formula, space group, case, method, vacuum work function [eV]
ordered Ta0.8Nb0.2Re, R-3m, (10-10) surface, r2SCAN meta-GGA, 4.1
ScNi3Cu2, P213, (100) surface, r2SCAN meta-GGA, 4.6
Co2NiGe3, Cmmm, (110) surface, r2SCAN meta-GGA, 4.6
Zr2MoCN, P4/nmm, (001) surface, r2SCAN meta-GGA, 2.3
Sb7Te, R-3m, (01-15) surface, r2SCAN+rVV10, 4.4
W8MnAl, Cmmm, (511) surface, r2SCAN meta-GGA, 4.8
Ta2Co3Si, P6_3/mmc, (10-12) surface, r2SCAN meta-GGA, 4.1
CuBe5O6, P4_2/mmc, (101) surface, r2SCAN+U, 6.2